DFT results

H-covered GaN(0001), neutral Zn atom on Ga's site, H on three top atoms in four, 1.05 nm² cell
functional: r²SCAN+rVV10
remark: the polar slab has an unscreened field
Bader charge of the Zn atom (in the top atomic layer (a covered site)): 1.05 e
Bader charge of the Zn atom (in the top atomic layer (a threefold site)): 1.11 e
Bader charge of the Zn atom (in the third atomic layer): 1.12 e
Bader charge of the Zn atom (in the fifth atomic layer): 1.13 e

a free-standing (001) film of 12 cation layers cut from tetragonal (P42/nmc) HfO2, indexed on a 3.6 × 3.6 × 5.2 Å cell, bare
functional: r²SCAN on r²SCAN+rVV10 geometries
remark: not checked against measurements
surface energy (mean of both faces): 1.5 J/m²
energy relative to the bulk monoclinic (P21/c) phase: 343.8 meV per cation
energy of the crystal that it was cut from relative to the bulk monoclinic (P21/c) phase: 147.5 meV per cation
magnitude of the difference between its faces' vacuum levels: 0.00 eV

reaction of Ge(OH)₃–OGeH₃ (model compound for GeO₂) with HF and the H₃O⁺ ion that cleaves the Ge–O linkage in water, 3 further explicit waters, etchant at 1 mol/L, its parts already together, an alternative to the lowest path found, associative path
functional: r²SCAN-D4/SMD//B3LYP-D4
remark: this method missed its lab check
Gibbs energy barrier at 25 °C (largest rise from the reactants or any minimum reached first): 32.6 kJ/mol

reduced-density amorphous InGaZnO₄ (ρ = 5.24 g cm⁻³), O atom (bonded to 1 In, 1 Ga and 1 Zn; 3.97 Å from the defect) at an O vacancy (charge +2; the missing O was bonded to 1 In, 1 Ga and 1 Zn; nearest metals In at 2.2 Å, Zn at 2.7 Å, Ga at 2.8 Å, Zn at 3.0 Å and Zn at 3.2 Å)
functional: LAK on r²SCAN geometries
remark: such values missed their lab check; a learned potential made the glass
quadrupole coupling C_Q of ¹⁷O: 3.56 MHz